Calculated properties

MACE-MPA-0 (machine-learned potential) predicts that Zn4As2IBr (I-4) (+1.6% biaxial strain in the (100) plane, other dimensions held) has an energy relative to the unstrained cell of 3.526 meV/atom and a mean in-plane stress, positive in tension of 1.248 GPa.
r2SCAN+D3(BJ) predicts that K2HfTeO6 (Fm-3m) (+2.4% uniaxial strain along [001], other dimensions held) has an energy relative to the unstrained cell of 8.339 meV/atom and a uniaxial stress, positive in tension of 8.354 GPa.
PET-OMat-S (machine-learned potential) predicts that delta-AuSn (+1% uniaxial strain along [11-20]) has an energy relative to the unstrained cell of 0.339 meV/atom and a uniaxial stress, positive in tension of 0.441 GPa.
PET-OMat-S (machine-learned potential) gives L12 PtPd3 (-3% biaxial strain in the (001) plane) an energy relative to the unstrained cell of 13.09 meV/atom and a mean in-plane stress, positive in tension of -5.213 GPa.
r2SCAN gives BaSr2CaTe4 (P2/m, monoclinic) (+0.5% biaxial strain in the (100) plane) an energy relative to the unstrained cell of 0.345 meV/atom and a mean in-plane stress, positive in tension of 0.289 GPa.
MACE-MPA-0 (machine-learned potential) gives moganite (SiO2) (+0.5% biaxial strain in the (010) plane) an energy relative to the unstrained cell of 0.203 meV/atom and a mean in-plane stress, positive in tension of 0.494 GPa.
GFN1-xTB (tight binding) predicts that C (R-3m, rhombohedral) (+3.6% uniaxial strain along [0001]) has an energy relative to the unstrained cell of 0.803 meV/atom and a uniaxial stress, positive in tension of 0.762 GPa.
SCAN+rVV10 gives Th2NAsO (P3m1, trigonal) (+0.5% biaxial strain in the (0001) plane) an energy relative to the unstrained cell of 0.703 meV/atom and a mean in-plane stress, positive in tension of 1.239 GPa.
PBEsol gives 4H hexagonal Ag (+2% biaxial strain in the (0001) plane) (remark: doubtful) an energy relative to the unstrained cell of 7.678 meV/atom.
r2SCAN gives B2 KH (+2.4% biaxial strain in the (001) plane) an energy relative to the unstrained cell of 3.563 meV/atom and a mean in-plane stress, positive in tension of 1.183 GPa.
PBEsol predicts that AgSnGaF6 (P312, trigonal) (-2% biaxial strain in the (11-20) plane) has an energy relative to the unstrained cell of 0.599 meV/atom and a mean in-plane stress, positive in tension of -0.305 GPa.
r2SCAN gives Sc2GaN3 (I4/mmm, tetragonal) (+2% biaxial strain in the (001) plane, other dimensions held) an energy relative to the unstrained cell of 12.18 meV/atom and a mean in-plane stress, positive in tension of 8.483 GPa.
HSE06 predicts that Ga2NAs (P3m1, trigonal) (+1.5% biaxial strain in the (11-20) plane) has an energy relative to the unstrained cell of 3.671 meV/atom and a mean in-plane stress, positive in tension of 2.732 GPa.
PBEsol gives BaZrO3 (I4/mcm) (+3% biaxial strain in the (001) plane, other dimensions held) an energy relative to the unstrained cell of 27.53 meV/atom and a mean in-plane stress, positive in tension of 9.581 GPa.
PBEsol gives KLa2NbO6 (C2/m, monoclinic) (+3% biaxial strain in the (010) plane, other dimensions held) an energy relative to the unstrained cell of 17.38 meV/atom and a mean in-plane stress, positive in tension of 5.347 GPa.
LDA predicts that GaAlSeS (P3m1, trigonal) (-1% biaxial strain in the (0001) plane) has an energy relative to the unstrained cell of 1.734 meV/atom and a mean in-plane stress, positive in tension of -1.253 GPa.
TM predicts that GeSiC2 (P-4m2, tetragonal) (+1.2% biaxial strain in the (001) plane) has an energy relative to the unstrained cell of 3.203 meV/atom and a mean in-plane stress, positive in tension of 4.059 GPa.
Stillinger-Weber (force field) gives zinc-blende HgSe (-1% uniaxial strain along [111]) an energy relative to the unstrained cell of 0.523 meV/atom and a uniaxial stress, positive in tension of -0.592 GPa.
rVV10 gives YHBr2 (P63/mmc, hexagonal) (-1.2% biaxial strain in the (0001) plane) an energy relative to the unstrained cell of 2.413 meV/atom and a mean in-plane stress, positive in tension of -1.471 GPa.
MACE-MPA-0 (machine-learned potential) gives LaCoNiAs2 (I-4m2) (-3% uniaxial strain along [001]) an energy relative to the unstrained cell of 3.599 meV/atom and a uniaxial stress, positive in tension of -2.478 GPa.
r2SCAN gives Rb2CdF4 (I4/mmm, tetragonal) (+0.8% biaxial strain in the (001) plane) an energy relative to the unstrained cell of 0.647 meV/atom and a mean in-plane stress, positive in tension of 0.658 GPa.
r2SCAN gives L12 Pd3Sn (Pm-3m, cubic) (-0.75% biaxial strain in the (111) plane) an energy relative to the unstrained cell of 1.542 meV/atom and a mean in-plane stress, positive in tension of -2.190 GPa.
PET-OMat-S (machine-learned potential) predicts that L10 FePt (P4/mmm) (+3% uniaxial strain along [100], other dimensions held) has an energy relative to the unstrained cell of 12.05 meV/atom and a uniaxial stress, positive in tension of 8.830 GPa.
PET-OMAD-S (machine-learned potential) gives wurtzite BP (+2.25% biaxial strain in the (11-20) plane, other dimensions held) an energy relative to the unstrained cell of 14.98 meV/atom and a mean in-plane stress, positive in tension of 8.806 GPa.